Computed values

When Sr10Fe10O29 in Pmmm, No. 47 is calculated with r2SCAN+U (remark: the magnetic order is undecided), the magnetic moment is 0.14 μB/atom.

We ran DFT (r2SCAN) on CaMgZnAs2 in P3m1 and found that its magnetic moment is 0.00 μB/atom.